Computed values

Calculations on (cyclopentadienyl)tris(dimethylamido)hafnium adsorbed on a full inhibitor layer of butylamine (bound by BuNH2 → C4H10N* + ½ H2; 2.5 per nm²) on clean Ru(0001) (1.57 nm² of surface per supercell) with r²SCAN+rVV10 yield a minimum distance between hydrogen atoms of the molecule and hydrogen atoms of the inhibitors of 1.99 Å, a precursor Hf height above the top non-hydrogen atom of the undisturbed layer of 2.1 Å and a net Bader charge of the adsorbed molecule of -0.01 e.
With PBEsol, we obtain for a TiN(001)/a-SiO2/TiN(001) stack with 1.7 additional O atoms per nm² (int. 2) (remark: one small model of the interface; the same calculation in HSE06 failed its lab check on electron barriers) a barrier for holes between the metal Fermi level and the oxide valence band edge of 3.33 eV.
With r²SCAN+rVV10, we obtain for the band of the bend of H bonded to two Si (the lower in wavenumber of 2 such; one mode per cell) at the reacting site after the step H* + H* → H2(g) (with both atoms from the first of two neighbouring top atoms that aren't dimerised (SiH-H and SiH-H); each site atom also has an outer H) on H-passivated Si(001)-2×1 (computational cell 2.4 nm² in area) (remark: the product may have lower forms) a harmonic wavenumber of 576 1/cm and a harmonic frequency with H replaced by D of 408 1/cm.
With r²SCAN + Landauer transport, we obtain for Mn substituting for Ni at the (110) twin boundary in MnP-type NiSi (1.47 solute atoms per nm²) (remark: this method missed its lab check on pure metals' clean boundaries; the functionals differ widely on the added resistance; what a magnetic solute adds depends strongly on the functional; the functionals differ on the solute's moment; may not be converged) a RA_doped − RA_clean of 0.14 fΩ m², an AR of 1.31 fΩ m², an average electron reflection coefficient of 44.2 % and an areal Landauer conductance of 0.3377 ×10¹⁵ S/m².
Calculations on the step running along [0-11] that results from misorientation towards (100) on the (211) surface of cubic Mo [Im-3m] (unreconstructed, monatomic step, from vicinal (12 5 5), terrace width 15.3 Å) with r²SCAN+rVV10 on rescaled PBEsol geometries (remark: this method missed its lab check; depends on the convention for the terraces' area, here their perpendicular projection) yield a step formation energy E_step per unit cell along the step of 503 meV and an E_step per unit length of 112.9 meV/Å.
With transition-state theory on r²SCAN+rVV10, we obtain for tricarbonyl(trimethylenemethane)ruthenium adsorbed on a full inhibitor layer of butylphosphonic acid (bound by BuPO3H2 + OH* → PC4H10O3* + H2O; 3.4 per nm²), less one molecule per cell, on amorphous TiO2 film surface with an areal OH density of 4.1/nm² (cell footprint 1.46 nm², gas pressure set to 10 Pa) (remark: not checked against measurements; a better pose may have been missed; one patch of a glass that a learned potential made; the reference layer relaxed to a lower form; with estimated vibrations) a log10 of the equilibrium fractional coverage by the intact molecule at 250 °C, ignoring reactions of -9.3.
Calculations on a surface Si atom (bonded to Si and 2 Ge, and to I of the adsorbate; 0.6 Å below the adsorbate-free surface's top heavy atom) beside reacted SiH2I2 (split into H2ISi (on Ge and Si) and I (on Si)) on pristine Si0.5Ge0.5(100) with buckled dimers in a p(2×2) arrangement (at a coverage of 0.82/nm²) with PBEsol ΔSCF on r²SCAN+rVV10 geometries (remark: its lab check passed, but had no case like this; one random arrangement of the alloy; other products may be lower) yield a Si 2p3/2 core-electron binding energy (CEBE) from the adsorbate-free substrate's vacuum level on a scale anchored to one measured line of 104.80 eV and a ΔEB(Si 2p3/2) relative to the substrate line of 0.50 eV.
Calculations on 1/2[1-10](111) slip in cubic InSb [F-43m] (shuffle set, 2% biaxial compressive strain in the slip plane) with PBEsol on r²SCAN geometries (remark: not checked against measurements) yield an unstable stacking energy, atoms relaxed laterally as well as along the fault normal of 486 mJ/m².
With one-shot HSE06 on r²SCAN+rVV10 orbitals and geometries, we obtain for a free-standing (-111) slab of monoclinic (P21/c) ZrO2 with 3 cation layers (bare slab, in-plane cell relaxed, areas from the unrelaxed cell) (remark: this method missed its lab check; the k-mesh can miss a band edge) an ionisation potential from the bulk valence band maximum averaged over the two faces of 7.88 eV.
With HSE06-D3(BJ)//r²SCAN+rVV10, we obtain for the reaction O-H* + MoCp2H2 → O-MoH(C5H5)2* + H2 (MoCp2H2 = bis(cyclopentadienyl)dihydridomolybdenum) at a full inhibitor layer of bis(dimethylamino)dimethylsilane (bound by SiMe2(NMe2)2 + H* → SiC4H12N* + C2H7N; 2.1 per nm²) on amorphous SiO2 film surface with an areal OH density of 4.1/nm² (1.45 nm² of surface per supercell) (remark: not checked against measurements; one patch of a glass that a learned potential made; the slab has a lower form) a reaction energy to the adsorbed products, relative to the separated reactants of 0.44 eV.
With r2SCAN, we obtain for a Zn atom (bonded to 4 O at 1.91 to 2.05 Å) in amorphous indium zinc oxide with an atomic In:Zn ratio of 2:1 (sample 1, generated by quenching, no defect introduced) (remark: such values missed their lab check; a learned potential made the glass) a ⁶⁷Zn quadrupolar coupling constant C_Q of 19.2 MHz and an electric field gradient asymmetry parameter of 0.87.
Calculations on the reaction O-H* + Mo(PhEt)2 → O-Mo(PhEt)(PhEt·H)* (Mo(PhEt)2 = bis(ethylbenzene)molybdenum) at a full inhibitor layer of bis(dimethylamino)dimethylsilane (bound by SiMe2(NMe2)2 + H* → SiC4H12N* + C2H7N; 1.8 per nm²) on amorphous Al2O3 film surface with an areal OH density of 7.2/nm² (1.11 nm² of surface per supercell) with r²SCAN+rVV10 (remark: a spectator ligand has slipped on or left its metal; an unconfirmed saddle; one patch of a glass that a learned potential made; the slab has a lower form) yield a net Bader charge of the reacting O atom at the TS of -1.44 e, a net Bader charge of the reacting H atom at the TS of 0.25 e, a net Bader charge of the reacting Mo atom at the TS of 1.36 e and a net Bader charge of the reacting C atom at the TS of -0.21 e.
With r²SCAN + T-matrix and Boltzmann transport, we obtain for hydrogen on the nitrogen site (H(N)) in β-Si3N4 [P63/m] (N site at Wyckoff 2c (C3 axis), q = 0, H relaxed off-site, 1×10²⁰ defects/cm³, orientational average) (remark: this method missed its lab check; this method makes the pure crystal's conductivity far too high; rough, as an atom is too loosely held to be harmonic) a lattice thermal conductivity κL at 200 K of 98.7 W/mK, a lattice thermal conductivity κL at 400 K of 62.2 W/mK and a lattice thermal conductivity κL at 600 K of 46.2 W/mK.
With rev-vdW-DF2//r²SCAN+rVV10, we obtain for the reaction O-H* + HfCp2Me2 → O-Hf(C5H5)2Me* + CH4 (first ligand exchange) on hydroxylated monoclinic HfO2(-111), with 2.3 terminal OH and 2.3 bridging OH per nm² (1.31 nm² cell) (remark: r2SCAN+rVV10 missed its lab check on barriers) an activation barrier relative to the adsorbed state of 0.36 eV, a saddle-point energy relative to the separated reactants of -0.55 eV, a reverse barrier from the adsorbed products of 2.05 eV and an Ea,overall incl. desorption (largest energy increase from any state to a later one) of 0.36 eV.
With harmonic transition-state theory on rev-vdW-DF2, we obtain for CpTiCl3* + AlH(CH3)2* → CpTiCl2* + AlH(CH3)2Cl* on the Al-terminated γ-TiAl(110) surface (remark: this method missed its lab check on barriers; DFT didn't follow the whole path) a log10 of the forward rate constant in s⁻¹ at 200 °C, per site at unit coverages of 6.9, a log10 of the forward rate constant in s⁻¹ at 300 °C, per site at unit coverages of 7.7 and a log10 of the forward rate constant in s⁻¹ at 400 °C, per site at unit coverages of 8.3.
With a mean-field microkinetic model on rev-vdW-DF2 (worse than guessing on published processes), we obtain for thermal ALD of Ni2Si on Ni-terminated δ-Ni2Si(100) (axes b < a < c) from Ni(iPr-amd)2, then SiHCl3, then H2 (doses: 10 Pa for 2 s then 100 Pa for 10 s then 100 Pa for 10 s, with 5 s purges, iPr-amd: N,N'-diisopropylacetamidinate) (remark: this model missed its lab check; growth from the precursor alone may be false; the model has no sink for the precursor's carbon, so any that stays limits growth; self-limited growth, off the film's composition) a net growth per cycle (GPC) of Ni at 100 °C of 18 atoms/nm² and a net growth per cycle (GPC) of Si at 100 °C of 0.10 atoms/nm².